A neutral Au-on-In antisite (5-fold site) in BaAuIn3 in I4mm (25-atom cell, from the pure elements) was studied in PBEsol, where its E_form equals -0.11 eV.

Within HSE06, neutral P on the S site in a sheet of Ag₂CdP₂S₆ (supercell of 33 atoms) is found to have a theoretical widest band gap in the vicinity of the Fermi level of 1.517 eV, a theoretical energy separation between the highest filled and lowest empty states of 1.111 eV, a cell spin magnetic moment of 1 μ_B and a largest atomic spin magnetic moment of 0.365 μ_B.

RhPt3Pd3 in R-3 was studied in SevenNet-0 (machine-learned potential) (remark: without LO-TO splitting), where its highest Γ-point phonon frequency equals 172 cm⁻¹.

The (100) surface of Ti2Bi in I4/mmm (10.2 Å film) was studied in HISS, where its WF equals 3.90 eV.

The (110) surface of ScRhCuAl in F-43m (10.9 Å film) was studied in HISS, where its WF equals 3.98 eV.

Within HSE06, LiAgSO₄ in I-4 is found to have a theoretical minimum vertical band gap of 5.316 eV.

Within r2SCAN, ScZr₇ in Immm is found to have a density of electronic states g(E) within roughly 0.4 eV on either side of the Fermi level of 0.921 states/eV per atom.

A 2D sheet of TiSbSe₄ in C2/m (N = 2 layers) was studied in r2SCAN+D3(BJ), where its density of electronic states g(E) within roughly 0.2 eV on either side of the Fermi level equals 0.348 states/eV per atom.

The (10-10) surface plane of Mg₃PdAl₃Ge₂ in P-62m (film 5.8 angstroms in thickness) was studied in r2SCAN, where its WF equals 4.20 eV.

Pb substituting for Ag (4-fold site) in Ag6SiSO8 in I41/amd (1 in 12) was studied in MVS, where its theoretical widest band gap in the vicinity of the Fermi level equals 0.439 eV and its theoretical energy separation between the highest filled and lowest empty states equals 0.000 eV.

Within PBEsol, CaTi2Ir2 in I4/mmm is found to have a density of electronic states g(E) within roughly 0.4 eV on either side of the Fermi level of 0.723 states/eV per atom.

A neutral Bi vacancy (4-fold site) in CsMg4Bi3 in P4/mmm (32-atom cell) was studied in r2SCAN, where its cell spin magnetic moment equals 1 μ_B and its largest atomic spin magnetic moment equals 0.087 μ_B.

The (11-20) surface plane of ZrTiAs₂ in R3m (film 7.3 angstroms in thickness) was studied in BLYP (remark: doubtful: it includes the strain energy of another functional's geometry), where its surface energy σ equals 1.04 J m-2.

Pt₅PdCu₆ in P2/m was studied in PBEsol, where its Debye temperature derived from elastic moduli equals 297.8 K.

CdZn₃Se₂Te₂ in R3m was studied in Stillinger-Weber (force field), where its bulk modulus equals 61 GPa.

Ba4AgAuO4F2 in C2/m was studied in HSE06, where its Debye temperature derived from elastic moduli equals 175.5 K.